DFT results

PBE predicts that neutral v<sub>Pt</sub> in cubic BaPtP (P2<sub>1</sub>3) (24-atom cell) has a DOS near E<sub>F</sub> (about ±0.4 eV) of 0.393 states/eV per atom. PBEsol gives Bi<sub>Ge</sub> (site 1 of 2) in trigonal Si<sub>3</sub>CGe<sub>2</sub> (P3m1) (1 in 8) a DOS near E<sub>F</sub> (about ±0.4 eV) of 0.185 states/eV per atom. PBE predicts that neutral v<sub>Si</sub> (site 2 of 4) in orthorhombic TiTaSi<sub>4</sub> (Amm2) (30-atom cell) has a DOS near E<sub>F</sub> (about ±0.4 eV) of 0.316 states/eV per atom. PBEsol predicts that β-nickel monoaluminide has a DOS near E<sub>F</sub> (about ±0.4 eV) of 0.440 states/eV per atom. PBEsol predicts that P substituting for C (next to 4 Si) in WSiC2 (P3m1) (under -0.5% of biaxial strain in the (0001) plane (on the ordered crystal's own axes), 1 in 16) has a DOS near E<sub>F</sub> (about ±0.4 eV) of 0.322 states/eV per atom. PBEsol predicts that neutral v<sub>Ti</sub> (8-fold site) in hexagonal pentatitanium trisilicide (P6<sub>3</sub>/mcm) (32-atom cell) has a DOS near E<sub>F</sub> (about ±0.4 eV) of 0.726 states/eV per atom. LDA predicts that Al2Co (P-3m1) has a DOS near E<sub>F</sub> (about ±0.4 eV) of 0.666 states/eV per atom, a spin polarization around the Fermi energy of -7.32 % and a largest local magnetic moment (spin contribution) of 0.309 μ_B. PBE predicts that Ru6Ga5Al (Pmmm) has a DOS near E<sub>F</sub> (about ±0.4 eV) of 0.799 states/eV per atom.